Calculated properties

Compound  Space group  Functional  Formation energy per atom [eV atom⁻¹]
RbAgZrS3  #63  r2SCAN+rVV10  -1.36
Ti3VC3N  #160  DFT-r2SCAN  -1.14